DFT results

formula, space group, case, method, remark, result
RuO₂(ads) on Ru(0001), -, -, detailed balance with unit sticking on RPBE//rev-vdW-DF2, the same calculation in rev-vdW-DF2 missed its lab check on binding energies, log10(k_des/s⁻¹) at 200 °C -18.9; log10(k_des/s⁻¹) at 300 °C -12.5; log10(k_des/s⁻¹) at 400 °C -8.1
melt-quenched amorphous InGaZnO₄ (quench rate 270 K/ps), -, "O atom (bonded to 1 In and 2 Ga; 3.33 Å from the defect) at an O vacancy holding one H (charge +1; as H on metal; the missing O was bonded to 1 In and 3 Zn; nearest metals Zn at 1.9 Å, Zn at 2.3 Å, In at 2.6 Å, Zn at 2.9 Å and Ga at 3.2 Å)", DFT (r2SCAN), "not checked against measurements; a learned potential made the glass; includes a lasting rearrangement of the glass; without the cell's charged background, about 0.2 eV higher per unit of positive charge; with the core hole its sign may differ", "initial-state contribution to the O 1s binding energy shift from the average over O atoms in the defect-free film -0.55 eV; O 1s binding energy shift in the initial-state approximation, relative to the same atom without the defect -0.34 eV"
a-SiBCN containing 8 at.% H (Si₂₈B₂₄N₅₄C₈H₁₀ cell), -, "reaction Si-N + NH3 → Si-NH2 + H-N of one molecule with one Si-N bond, at a typical 1.75 Å bond making Si–N–Si angles of 99° and 125°, target Si bonded to 4 N, leaving N to 3 Si", r²SCAN on r²SCAN+rVV10 geometries, "barely checked against measurements; the glass is a bond-switching model; this glass's gap and easiest reactions may be those of defects; probably about 0.2 eV too low, to judge by coupled cluster on molecules; the attacked bond doesn't fully break", reaction barrier measured from the free molecule and the empty glass 4.35 eV; barrier height from the molecule's lowest-energy configuration adjacent to the bond 4.74 eV
hydrogenated amorphous silicon carbon nitride (SiCN:H) with 39 at.% H (model composition Si₃₆N₂₂C₂₈H₅₄), -, one Ar atom, transition-state theory on r²SCAN+rVV10, "not checked against measurements; the glass is a bond-switching model; uncertain by an order of magnitude or more; a real film may be far more permeable; in some cells the top is approximate, as no saddle converged", "base-10 logarithm of the dilute-gas permeability P in mol/(m s Pa) at 25 °C, median across 5 cells -24.5; base-10 logarithm of the dilute-gas permeability P in mol/(m s Pa) at 200 °C, median across 5 cells -20.6; base-10 logarithm of the dilute-gas permeability P in mol/(m s Pa) at 400 °C, median across 5 cells -18.7"
Si₃₂P₄O₇₄ model of phosphosilicate glass with one phosphorus atom per eight silicon atoms, -, "reaction P-O + NH3 → P-NH2 + H-O of one molecule with one P-O bond, avg. over 3 typical bond sites", rev-vdW-DF2 on r²SCAN+rVV10 geometries, "barely checked against measurements; the glass is a bond-switching model; probably about 0.2 eV too low, to judge by coupled cluster on molecules; at some sites a higher saddle may lie on the way; at some sites the H passes by way of another atom; at some sites it includes the molecule's move from another atom, where it may react more easily", barrier height from the molecule's lowest-energy configuration adjacent to the bond 1.81 eV
amorphous SiO2 with 4.1 OH per nm², -, "N atom (in a molecule with no bond to the surface; bonded to 2 H and N; accepting 2 H bonds from O; one of 2 alike) of intact adsorbed N2H4, coverage 0.69 per nm²", PBEsol ΔSCF on r²SCAN+rVV10 geometries, "not checked against measurements; one small patch, and a learned potential made the glass; the surface is metastable, as it has a lower form", N 1s binding energy minus that of N bonded to 2 H and N in gaseous N₂H₄ 1.03 eV
Sb_Se in free-standing monolayer InSe, -, -, hybrid DFT (HSE06), "a lower bound, as the guest's own compounds aren't counted; not checked against measurements", "In-rich formation energy for charge state q = 0, with antimony supplied from solid Sb 0.92 eV; Se-rich formation energy for charge state q = 0, with antimony supplied from solid Sb 2.21 eV"
Si(001)-(2×1) with no spectator adsorbates around the reaction site, -, "reaction Cl* + H* → HCl(g) (recombinative desorption) at the two atoms of one dimer (Si-Cl and Ge-H), 2.36 nm² supercell", RPBE//r²SCAN+rVV10, not checked against measurements, "energy change of reaction, final state = separated products 1.82 eV"
"hydroxylated monoclinic ZrO2(-111), with 4.5 bridging OH per nm², carrying the product of O-H* + Ru(tmm)(CO)3 → O-Ru(CO)3(tmm·H)*", -, "reaction Ru(CO)3(tmm·H)* + H2 → RuH(CO)3* + tmm·H2, 1.33 nm² cell", optB88-vdW//r²SCAN+rVV10, not checked against measurements, "activation energy from the adsorbed state 1.27 eV; transition-state level, with the zero of energy at the separated reactants 1.12 eV; energy of the adsorbed products relative to the separated reactants -0.52 eV; net reaction energy with reactants and products at infinite separation 0.63 eV; reaction energy including product desorption, relative to the separated reactants, with the surface annealed -0.50 eV; desorption energy of the gaseous by-product 1.15 eV"
one Zr atom on unsupported monolayer h-BN with a four-atom pore (one B and its three neighbours missing), -, "adsorption configuration, supercell of 68 atoms excluding the adatom", r²SCAN+rVV10, -, "HOMO level, with the atom-side vacuum level as zero -3.82 eV; lowest unoccupied molecular orbital (LUMO) energy with respect to the vacuum on the atom's side of the sheet -2.54 eV"
TiN, Fm-3m, "S trapped at a vacancy of Ti, S next to 2 N", r²SCAN+rVV10 on rescaled r²SCAN geometries, "not checked against measurements; the small cell strains the interstitial, raising its energy", "binding energy E_b between the vacancy and the S interstitial (zero-point vibrations omitted, positive if binding is favourable) 2.28 eV; S–vacancy binding energy (relative to interstitial S, positive for attraction, with r2SCAN ZPE correction) 2.29 eV"
Mg₂Ir₅SiB₂, No. 127, r2SCAN-optimized geometry, LAK, -, average carrier speed at the Fermi level 8.60 ×10⁵ m/s
α-Si₃N₄, No. 159, "Ce substitutional on Si (Ce_Si), Wyckoff 6c, CN = 4 (N), d_avg = 1.74 Å", DD-RSH-CAM, less sure for a partly filled d or f shell; the carriers may be the host's own; a charge may not be stable; not checked against measurements, (0/2+) CTL above the VBM 0.82 eV; (0/2+) CTL below the CBM 6.43 eV
amorphous Al₂O₃ surface with an OH density of 7.2 nm⁻², -, "reaction O-H* + MoCl5 → O-MoCl4* + HCl at a full inhibitor layer of pyrrole (bound by pyrrole + OH* → C4H4N* + H2O; 2.7 per nm²), less one molecule per cell,, surface cell area 1.11 nm²", rev-vdW-DF2//r²SCAN+rVV10, not checked against measurements; one patch of a glass that a learned potential made; the separated products may be too high; the slab has a lower form, net reaction energy with reactants and products at infinite separation -0.86 eV
OH-terminated amorphous HfO₂ (6.7 OH nm⁻²), -, "O atom (bonded to H and O; accepting an H bond from O, donating an H bond to O) of intact adsorbed H2O2, surface coverage 0.84 nm⁻²", r²SCAN ΔSCF on r²SCAN+rVV10 geometries, "not checked against measurements; one small patch, and a learned potential made the glass", initial-state part of the O 1s shift (relative to O bonded to H and O in gaseous H2O2) -0.50 eV
bare C54 TiSi₂(001) surface, -, "reaction Ru(chd)(CO)3 → C9H7O3Ru* + H* (by C-H scission; Ru(chd)(CO)3 = tricarbonyl(1,3-cyclohexadiene)ruthenium), supercell area 1.57 nm², p_gas = 10 Pa", transition-state theory on rev-vdW-DF2//r²SCAN+rVV10, this method missed its lab check on sticking probabilities; assumes that the H is carried off; includes a rearrangement of the surface; the adsorbed molecule has a nearly broken bond; the product is barely a minimum; the slab has a lower form; with estimated vibrations, "log10(r_net / s⁻¹) per site at 150 °C, competing reactions neglected 3.8; log10(r_net / s⁻¹) per site at 250 °C, competing reactions neglected 4.1; log10(r_net / s⁻¹) per site at 350 °C, competing reactions neglected 4.1; log10(r_net / s⁻¹) per site at 450 °C, competing reactions neglected 4.1"
"loss of one O atom from adsorbed WO₂ to the surface, forming WO* and O*, on Si-terminated WSi₂(112) in the tetragonal phase", -, -, rev-vdW-DF2, this method missed its lab check, apparent activation energy relative to the gas-phase reactant -4.50 eV
NiAl, No. 221, "free-standing (110) slab, 0.81 nm thick,, 4 ML thick", PBEsol on rescaled r²SCAN geometries, this method missed its lab check on elements' work functions, electron work function 4.81 eV
gas-phase dissociation Ga(NEtMe)3⁺ → Ga(NEtMe)2 + NEtMe⁺ (rearranged), -, -, ωB97M-V//ωB97X-D3(BJ), not checked against measurements, dissociation energy at 0 K 1.21 eV
"interstitial Rh impurity in hydrogenated silicon nitride dielectric (amorphous SiN:H, [H] = 20 at.%)", -, "charge state 0, averaged over the lowest-energy site in each cell", DD-PBE0 on r²SCAN geometries, not checked against measurements; the glass is a bond-switching model; the glass settled further in some cells; the guest binds to a flaw of the glass in some cells, formation energy with μ_Rh set to the energy of an isolated Rh atom -3.02 eV
a shorted capacitor of wurtzite AlN (0001) between TiN(110) electrodes, -, "8 cation planes thick, rock-salt TiN strained to fit the film, abrupt single-domain model", r²SCAN+rVV10, not checked against measurements, principal strain ε_min of the electrode constrained to the film lattice (negative if compressive) 3.9 %; max. principal electrode strain for lattice matching to the film (tensile > 0) 6.0 %
tetragonal P42/nmc HfO₂ with Sc substituting 12.5% of the cation sites and F substituting 6.25% of the anion sites, -, "zero stress, one Hf₂₈Sc₄O₆₀F₄ special quasirandom structure (SQS)", HSE06 on r²SCAN+rVV10 geometries, "not checked against measurements; the tetragonal cell is distorted, and is tetragonal only on average", "highest occupied energy level vs. that of the polar Pca2_1 polymorph, aligned on the anions -0.02 eV; conduction band minimum relative to that of the polar Pca21 phase (aligned at the anions) 0.01 eV"
Si, -, "Y interstitial (Yᵢ), charge 0, spin 3/2, about Td symmetry, nucleus: Si with 4 Si at 2.33 to 2.50 Å and 1 Y at 2.84 Å, 2.84 Å from the atom with the most spin, mean of 6 alike", PBEsol on HSE06 geometries, the ground state is unsure; probably depends on the cell's size; the isotropic part lacks core polarization, ²⁹Si Fermi contact term 0.21 MHz; b(²⁹Si) (A∥ = a + 2b) -2.19 MHz
Langmuir–Hinshelwood reaction of Ta(NH₂)I₄* with H* yielding Ta(NH₂)I₃* and HI* on N-terminated epsilon-TaN(101̄1), -, -, rev-vdW-DF2, this method puts whole depositions too far uphill, reaction energy at infinite separation of the adsorbed species 1.24 eV